GaAl₃P₂Bi₂ (R3m, no. 160), (0001)-plane biaxial strain: +1.5% by SG4 (remark: without LO-TO splitting) => top zone-centre optical mode 415 1/cm
YIr₂Ga₂ (I4/mmm, no. 139) by AM05+U => average volume per atom 17.4 Å^3/atom
InOCl (indium oxide chloride) (Pmmn, no. 59) by r2SCAN+D3(BJ) => calculated band gap 3.11 eV
AgAl₇ (P2/m, no. 10) by MACE-MPA-0 (machine-learned potential) => Voigt–Reuss–Hill shear modulus 23.59 GPa, modulus of elasticity (Hill average) 64.59 GPa, ν (Hill average) 0.369, longitudinal wave velocity of the polycrystalline aggregate 5.525 km/s, transverse acoustic velocity vT in polycrystalline form 2.519 km/s, θD^el 331.6 K